Computed values

iseite (Mn2Mo3O8) by r²SCAN+U => E_form -1.96 eV atom⁻¹
PrAg4Zn in P63mc by r²SCAN => E_form -0.22 eV atom⁻¹
MnThI6 in R-3 by r²SCAN+U => E_form -1.16 eV atom⁻¹
KTiO2 in R-3m by r²SCAN+U => E_form -2.64 eV atom⁻¹
Co2NCl in Pna2_1 by r²SCAN+rVV10 => E_form -0.17 eV atom⁻¹
YCuAl in Cmcm by r²SCAN => E_form -0.41 eV atom⁻¹
YScSb in P4/nmm by GGA-PBE => E_form -0.89 eV atom⁻¹
CsScMgSb2 in I-4m2 by r²SCAN => E_form -0.87 eV atom⁻¹
Mn2ZrW2I14 in C2 by r²SCAN+U+rVV10 => E_form -0.61 eV atom⁻¹
orthorhombic antiperovskite Ba3SiO by r²SCAN => E_form -1.40 eV atom⁻¹
TlAg3O3 in C2/m by r²SCAN => E_form -0.19 eV atom⁻¹
CrP2 in C2/m by r²SCAN => E_form -0.35 eV atom⁻¹
K2Pb(SO4)2 in R-3m by r²SCAN => E_form -1.85 eV atom⁻¹
Mg2MnPBr3 in Pmm2 by r²SCAN => E_form -1.28 eV atom⁻¹
SrCm2O4 in Cmcm by r²SCAN => E_form -3.31 eV atom⁻¹
Ni3HgN in Pm-3m by r²SCAN+rVV10 => E_form -0.07 eV atom⁻¹
BaLaF5 in C2/c by r²SCAN+rVV10 => E_form -4.39 eV atom⁻¹
CsMnPd3As2 in Pnma by r²SCAN+rVV10 => E_form -0.47 eV atom⁻¹
BaCoO2 in Imma by r²SCAN => E_form -1.87 eV atom⁻¹
Cu2IO6 in P2/m by r²SCAN+rVV10 => E_form -0.46 eV atom⁻¹
Mn4Rh4IrSb in R3m by r²SCAN+rVV10 => E_form -0.49 eV atom⁻¹
V2F5 in C2/c by r²SCAN+rVV10 => E_form -3.20 eV atom⁻¹
GaTaO4 in Pca2_1 by HSEsol => E_form -2.53 eV atom⁻¹
Li2MgGe in P4/mmm by r²SCAN => E_form -0.35 eV atom⁻¹